Simulation summary

non-crystalline SiO2 with 4.1 surface OH groups per square nanometer, reaction O-H* + Hf(MeCp)2Me(OMe) → O-Hf(MeCp)2Me* + MeOH (Hf(MeCp)2Me(OMe) = methoxo(methyl)bis(methylcyclopentadienyl)hafnium), 1.45 nm² cell, gas at 10 Pa; transition-state theory on HSE06-D3(BJ)//r2SCAN+rVV10 (remark: r2SCAN+rVV10 missed its lab check on sticking probabilities; one patch of a glass that a learned potential made; the reference surface relaxed to a lower form; the slab has a lower form); log k (base 10, k in s⁻¹) for the surface reaction from the adsorbed state at 250 °C: 3.5
amorphous Si3N4 with 4.3 NH2 and 4.3 NH per 100 Å² of surface, reaction RuO4 → RuO4* (in which the surface's Si-N bond parts) at a full inhibitor layer of hexafluoroacetylacetone (enol) (bound by Hhfac + NH2* → C5HO2F6* + NH3; 1.7 per nm²), 1.16 nm² cell, gas at 10 Pa; transition-state theory on rev-vdW-DF2//r2SCAN+rVV10 (remark: not checked against measurements; a structure isn't fully relaxed; from a constrained structure, not a true saddle; its edge-sharing tetrahedra may be unusually reactive; one patch of a glass that a learned potential made; the slab has a lower form; with estimated vibrations); log k (base 10, k in s⁻¹) for the surface reaction from the adsorbed state at 250 °C: -17.3
amorphous Al2O3 with 7.2 OH per nm², reaction CF3C2H4SH → C3H4F3S* + H* (by S-H scission), 1.11 nm² cell, gas at 10 Pa; transition-state theory on HSE06-D3(BJ)//r2SCAN+rVV10 (remark: r2SCAN+rVV10 missed its lab check on sticking probabilities; a lower path may exist; one patch of a glass that a learned potential made; the slab has a lower form; with estimated vibrations); log k (base 10, k in s⁻¹) for the surface reaction from the adsorbed state at 250 °C: 3.3